Computed values

formula, system, theory, remark, computed mean energy of the majority-spin Ga s level in the gap (above the valence band edge) [eV], computed bottom of the majority-spin Ga s level in the gap (above the valence band edge) [eV], computed top of the majority-spin Ga s level in the gap (above the valence band edge) [eV], filling of the majority-spin Ga s level in the gap [%], share on Ga of the majority-spin Ga s level in the gap [%]
ZnTe (F-43m) with 6.25% of the Zn atoms replaced by Ga (1.1×10²¹ cm⁻³), "periodically repeated neutral impurity, at the pure host's r2SCAN+rVV10 lattice constants, SOC not included", HSE06 on r2SCAN geometries, not checked against measurements; its carriers are neither clearly free nor bound, 1.75, 1.59, 1.80, 100, 31